{"compound": "NbVW2", "space_group": "P4/mmm", "method": "hybrid DFT (HSE06)", "remark": "without LO-TO splitting", "highest phonon wavenumber at q = 0 (without LO–TO splitting) [cm⁻¹]": 332}